Simulation summary

crystal	system	theory	remark	monolayer thickness (from the uncoated surface's top atom to the molecules', not counting H) [Å]
hydroxylated alpha-Al2O3(1-102), 4.1 terminal OH nm⁻² and 4.1 bridging OH nm⁻²	ordered monolayer of the aminosilane C10H17NSi (O-H* + R-SiMe2(NMe2) → O-SiMe2R* + HNMe2, R = phenyl), 2.74 molecules per nm², 2 per cell	rev-vdW-DF2	this kind of calculation missed its lab check	5.0